DFT results

Task: estimate the r2SCAN+rVV10 result for non-polar orthorhombic (Pbcn) HfO2 with Al on 12.5% of the cation sites and compensating vacancies on 3.12% of the O sites, with the dopants filling adjacent cation planes in turn, normal to the polar phase's a axis (variable-cell relaxation to zero stress, Hf₂₈Al₄O₆₂ supercell) (remark: not checked against measurements).
Answer: minimum pseudocubic lattice parameter 4.879 Å, intermediate axis length of the pseudocubic unit cell 5.149 Å and long-axis lattice parameter of the pseudocubic cell 5.597 Å